[GGA-PBEsol] Cs2KInCl6 in R-3: effective mass of electrons = 0.58 m₀
[rVV10] ordered Sb2S0.5Se0.5Te2 in Cm (remark: doubtful: the gap is so narrow that the bands may be inverted): effective mass of electrons = 0.21 m₀
[GGA-PBEsol] Ba2Sr2O3 in Cmm2 (remark: doubtful: the gap is so narrow that the bands may be inverted): effective mass of electrons = 0.26 m₀
[r2SCAN meta-GGA] ordered Cd0.4Zn0.6S0.6Te0.4 in Cm: effective mass of electrons = 0.14 m₀
[MS-PBEl] NaTaOCl4 in C2: effective mass of electrons = 1.34 m₀
[HSE06 hybrid DFT] Sr4SnTe5 in I4/mmm: effective mass of electrons = 0.17 m₀
[GGA-PBEsol] ordered Na0.5Li0.5GaTe2 in I-4 (remark: doubtful): effective mass of electrons = 0.22 m₀
[MS2] SrBaSeTe in R3m: effective mass of electrons = 0.39 m₀